{"formula": "disilicon dinitride oxide", "sg": "Cmc2₁, #36", "case": "Co incorporated on the Si sublattice, charge -1, spin 2, about C1 symmetry, nucleus: Co with 1 O at 1.79 Å and 3 N at 1.88 Å, part of the defect and with the most spin", "xc": "HSE06", "remark": "transition-metal guests' couplings missed their lab check; the orbital term is left out, and may be large", "A_iso(⁵⁹Co) [MHz]": -137, "⁵⁹Co dipolar hyperfine term A_dip (A_∥ = A_iso + 2A_dip) [MHz]": 39.1}
{"formula": "diamond cubic Si", "sg": "Fd-3m", "case": "Ga on Si's site next to interstitial Co, charge 0, spin 1, about C3v symmetry, nucleus: Co with 1 Ga at 2.43 Å and 9 Si at 2.45 to 2.76 Å, part of the defect and with the most spin", "xc": "HSE06", "remark": "transition-metal guests' couplings missed their lab check; the orbital term is left out, and may be large", "A_iso(⁵⁹Co) [MHz]": -128, "⁵⁹Co dipolar hyperfine term A_dip (A_∥ = A_iso + 2A_dip) [MHz]": 8.59}
{"formula": "monoclinic zirconia", "sg": "P2₁/c, #14", "case": "Co incorporated on the Zr sublattice, charge 0, spin 5/2, about C1 symmetry, nucleus: Co with 6 O at 1.84 to 2.15 Å, part of the defect and with the most spin", "xc": "HSE06", "remark": "transition-metal guests' couplings missed their lab check; the orbital term is left out, and may be large", "A_iso(⁵⁹Co) [MHz]": -131, "⁵⁹Co dipolar hyperfine term A_dip (A_∥ = A_iso + 2A_dip) [MHz]": 36.1}